Q: What does r2SCAN give for V2ScYO8 in I-4m2, #119?
A: The computed band gap is 3.16 eV.

Task: estimate the HSE06 result for Ir2YO6 in P-31m, #162.
Answer: computed band gap 0.81 eV

Q: What does HSE06 give for Ag2HgSnTe4 in I-42m (remark: without spin-orbit coupling)?
A: The computed band gap is 0.25 eV.

Task: estimate the r2SCAN result for κ-alumina.
Answer: computed band gap 5.99 eV
In the lab, Al2O3 (phase not stated) shows a band gap of 8.8 eV (direct).

Q: What does r2SCANh give for Hg2CdTe2Se in Cmc21?
A: The computed band gap is 0.50 eV.

Q: What does GW (G0W0@r2SCAN) give for GeP2S6 in R3, #146 (start: r²SCAN)?
A: The computed band gap is 1.97 eV.

Task: estimate the HSE06 result for VS2I2 in P-1, #2.
Answer: computed band gap 2.10 eV

Q: What does HSE06 give for CdAg2SiTeS3 in Cm, #8?
A: The computed band gap is 1.54 eV.

Task: estimate the PBE0 result for aluminum arsenite (AlAsO3) in Pnma, #62.
Answer: computed band gap 5.64 eV

Task: estimate the HSE06 result for ilmenite-type lithium niobate in R-3, #148.
Answer: computed band gap 5.50 eV
Measurements on LiNbO3 (R3c) find a band gap of 4.0 eV (approximate).

Q: What does r2SCAN+rVV10 give for cadmium diarsenide (CdAs2) in I4_122, #98?
A: The computed band gap is 0.62 eV.
Measurements on it find a band gap of 1.0 eV (approximate value, crystalline).

Task: estimate the TASK result for K3Ta3O6(BO3)2 in P-62m.
Answer: computed band gap 3.85 eV
In experiments on K3Ta3O6(BO3)2 (P-62m), the band gap is 4.0 eV (tungsten bronze).

Task: estimate the r2SCAN result for CrAgF4 in P2_1/c, #14.
Answer: computed band gap 2.20 eV

Q: What does HSE06 give for Bi2TeS2 in R3m?
A: The computed band gap is 1.16 eV.

Q: What does HSE06 give for ScSI in Pmmn, #59?
A: The computed band gap is 2.64 eV.

Q: What does r2SCAN+rVV10 give for BaAl2Ge2 in Pnma?
A: The computed band gap is 0.00 eV.